Computed values

Within r²SCAN, BaBeNpS$_{4}$ (P2$_{1}$/m) is found to have a Ba 5p orbital occupancy per atom of 6.0, a normalized first moment of the occupied Ba 5p projected density of states about the VBM of -12.71 eV, a Np 6d orbital occupancy per atom of 2.2, a Np 5f orbital occupancy per atom of 3.9, a normalized first moment of the occupied Np 5f projected density of states about the VBM of -1.28 eV and a S 3p orbital occupancy per atom of 4.7.
Within r²SCAN, Hf$_{2}$TaVGe$_{2}$ (Immm) is found to have a Ge 4s orbital occupancy per atom of 1.3, a band center ε_4s − E$_{F}$ of occupied Ge states of -9.48 eV, a Ge 4p orbital occupancy per atom of 3.1 and a band center ε_4p − E$_{F}$ of occupied Ge states of -3.36 eV.